First-principles data

Calculations on W2CrTe4Se2 (#156) with N12-SX yield a net magnetic moment μ of 0.24 Bohr magnetons per atom.
Calculations on Cu2SnTe3 (#44) with HSE12s (remark: doubtful) yield a calculated E_gap of 0.34 eV.
With PET-MAD-S 1.6 (machine-learned potential), we obtain for Pb2CdHgSe4 (#156) an average volume per atom of 33.9 Å^3/atom.
With hybrid DFT (HSE06), we obtain for NbVZr2Ti4As4 (#38) (remark: doubtful: it includes the strain energy of another functional's geometry) a formation energy per atom of -0.94 eV atom⁻¹.
Calculations on Cu2GaAlS4 (P1) with hybrid DFT (HSE06) yield an average volume per atom of 18.9 Å^3/atom.
Calculations on Au5Al2 (#139) (at 2.5 GPa) with r2SCAN+SOC (remark: doubtful: it relaxed to a cell whose proportions differ from the given one's by over 8%) yield an electronic density of states near the Fermi level (within about 0.2 eV) of 0.265 states/eV per atom.
With vdW-DF3-opt2, we obtain for Hf2NiCu3AlGa (#156) (at 5 GPa) an average volume per atom of 14.2 Å^3/atom.
Calculations on Pt2Al (#62) (-1.2% biaxial strain in the (010) plane) with EAM (force field) (remark: doubtful: it relaxed to a cell whose proportions differ from the given one's by over 8%) yield an elastic strain energy of 2.931 meV per atom and an average in-plane stress (tensile positive) of -2.643 GPa.
With r2SCAN+rVV10, we obtain for HfTiMo2O10 (P-1) (+0.8% uniaxial strain along [001]) an average volume per atom of 14.5 Å^3/atom.
Calculations on C20H8Cl4N2 (#14) with DFT (r2SCAN) yield a calculated minimum direct band gap of 0.549 eV.
Calculations on Cd2Pb3Sn3S8 (#25) (+1.5% uniaxial strain along [100]) with r2SCAN0 yield a calculated E_gap of 0.84 eV.
With DFT (r2SCAN), we obtain for In7AlP8 (Amm2) an orientationally averaged effective hole mass (harmonic average) of 0.205 m_0.
With hybrid DFT (HSE06), we obtain for Nb5Pb (#65) (+0.5% biaxial strain in the (010) plane) a calculated E_gap of 0.00 eV.
With hybrid DFT (HSE06), we obtain for CoFCl (#11) (spins 90° spiral) a net magnetic moment μ of 0.00 Bohr magnetons per atom.
With r2SCAN+D3(BJ), we obtain for ScAs3Se4Te2 (#8) (remark: doubtful: it includes the strain energy of another functional's geometry) a formation energy per atom of -0.47 eV atom⁻¹.
With hybrid DFT (HSE06), we obtain for Tl2Te (#164) a calculated E_gap of 0.40 eV.
Calculations on rutile PbO2 (+3% biaxial strain in the (001) plane, other dimensions held) with DFT (r2SCAN) yield a calculated E_gap of 0.00 eV. Measurements on unstrained PbO2 (β, P42/mnm) find an optical gap of 1.7 eV.
With DFT (r2SCAN), we obtain for CrIn (#129) (remark: not the ground state; doubtful) an electronic density of states near the Fermi level (within about 0.2 eV) of 0.937 states/eV per atom and an average band velocity magnitude at E_F of 3.633 10⁵ m/s.
Calculations on 2H-NbS2 with GFN1-xTB (tight binding) (remark: doubtful: it relaxed to a cell whose proportions differ from the given one's by over 8%) yield an average volume per atom of 15.6 Å^3/atom.
With evGW0@r2SCAN, we obtain for ScGe2BiTe5 (#156) a calculated E_gap of 0.96 eV.
With SevenNet-l3i5 (machine-learned potential), we obtain for La4Pt2Pd2As3P (#5) a formation energy per atom of -1.32 eV atom⁻¹.
With DFT (r2SCAN), we obtain for Fr2NiH4 (#139) (at 4.5 GPa) a strong optical absorption onset E_onset at 10 μm⁻¹ of 2.988 eV, a reflectivity at 589 nm of 13.42 %, an index of refraction n for 589 nm light of 2.121, an imaginary refractive index (589 nm) of 0.240, an index of refraction n for 193 nm light of 2.010 and an imaginary refractive index (193 nm) of 0.413.
Calculations on CdWN2 (#194) (on the lattice of ZnWN2) with DFT (r2SCAN) yield a mean NN distance of 2.111 Å and an average Cd-site bond length (6 nearest neighbors) of 2.236 Å.
With MACE-MPA-0 (machine-learned potential), we obtain for WMo2O8 (#12) a bulk modulus B of 31 GPa.
Calculations on B2PAs (#160) (-1.2% biaxial strain in the (10-10) plane) with DD-PBE0 yield a calculated minimum direct band gap of 3.469 eV.
With DFT (r2SCAN), we obtain for LaZnHfAs3 (#11) (+2.4% uniaxial strain along [001]) a calculated E_gap of 0.00 eV.
Calculations on Mn8N (Fm-3m) with MACE-MPA-0 (machine-learned potential) yield a longitudinal sound velocity v_l (polycrystalline) of 5.567 km s⁻¹, a S-wave velocity of the polycrystalline material of 2.837 km s⁻¹ and a θ_D from elastic constants of 428.6 K.
Calculations on Sc2CoRh3Sn2 (#69) (-1.5% uniaxial strain along [100]) with DFT (r2SCAN) yield an a of 6.889 Å, a lattice parameter b of 8.568 Å, a unit-cell edge length c of 8.702 Å, a density of 8.988 g cm⁻³, a mean NN distance of 2.748 Å and a min. Rh–1NN distance of 2.748 Å.
Calculations on Ti4Al3 (#191) (-1% uniaxial strain along [11-20]) with DFT-PBEsol yield an electronic density of states near the Fermi level (within about 0.2 eV) of 0.589 states/eV per atom, an elastic strain energy of 1.278 meV per atom and a stress along the uniaxial loading direction (positive for tension) of -2.558 GPa.
With r2SCAN+D3(BJ), we obtain for TiSe2 (#186) (-1.6% biaxial strain in the (0001) plane) an ε_zz (z normal to the (0001) plane) of 0.859 %.
With r2SCAN+D3(BJ)-ATM, we obtain for CO2 (Pbcn) (at 6 GPa) an average electron effective mass of 0.91 m_0.
Calculations on C6H6O4 (#4) with r2SCAN+D3(BJ) (remark: doubtful) yield an orientationally averaged effective hole mass (harmonic average) of 3.934 m_0.